{"compound": "Ta4WCr", "space_group": "P4/mmm", "method": "DFT-HSE06", "average volume per atom [A^3/atom]": 17}
{"compound": "Hf2NbBi", "space_group": "P4/mmm", "method": "SCAN+rVV10", "average volume per atom [A^3/atom]": 21}
{"compound": "InAg2Sb", "space_group": "R-3m", "method": "DFT-HSE06", "remark": "doubtful: it relaxed to a cell whose proportions differ from the given one's by over 8%", "DOS near E_F (about ±0.2 eV) [states/eV per atom]": 0.293, "average band velocity magnitude at E_F [10⁵ m/s]": 8.884}
{"compound": "TiIrGeSi", "space_group": "P4mm", "system": "with the lattice vectors of RuIrGeSi", "method": "DFT-PBEsol", "DOS near E_F (about ±0.2 eV) [states/eV per atom]": 0.539, "average band velocity magnitude at E_F [10⁵ m/s]": 3.800, "direction-averaged Drude plasma frequency [eV]": 4.720, "basal-plane Drude plasma energy ħω_p [eV]": 4.919, "intraband plasma frequency ω_p (E ∥ c) [eV]": 4.295, "directionally averaged resistivity–mean free path product [10⁻¹⁶ Ω m²]": 12.19}
{"compound": "SnHg5Se5Te", "space_group": "P3m1", "method": "DFT-PBEsol", "bulk modulus K [GPa]": 66}
{"compound": "copper chromium diselenide (CuCrSe2)", "space_group": "R3m", "system": "at a pressure of 15 GPa", "method": "v2-sregTM", "magnetic moment per atom [μB/atom]": 0.7}
{"compound": "TiTa2Ru3", "space_group": "P4/mmm", "method": "r²SCAN+SOC", "average volume per atom [A^3/atom]": 15}
{"compound": "BaLa2O2", "space_group": "I4/mmm", "method": "HISS", "single-crystal elastic constant C33 [GPa]": 46.95, "single-crystal elastic constant C44 [GPa]": 2.50, "Poisson's ratio (Voigt–Reuss–Hill average)": 0.323}
{"compound": "L12 Ni3Sn", "space_group": "Pm-3m", "method": "DFT-PBEsol", "remark": "without LO-TO splitting", "ω_max(Γ) [cm^-1]": 263}
{"compound": "Zr3SSe5", "space_group": "P3m1", "method": "r²SCAN+D3(BJ)", "average volume per atom [A^3/atom]": 25}
{"compound": "CaLa2Cd3", "space_group": "P4/mmm", "method": "SevenNet-0 (machine-learned potential)", "G_H [GPa]": 9.82, "E_Hill [GPa]": 27.06, "single-crystal elastic constant C11 [GPa]": 44.05, "single-crystal elastic constant C12 [GPa]": 34.90, "single-crystal elastic constant C13 [GPa]": 33.05, "single-crystal elastic constant C33 [GPa]": 43.48}
{"compound": "NaBeAs", "space_group": "P-6m2", "method": "DFT-PBEsol", "bulk modulus K [GPa]": 47}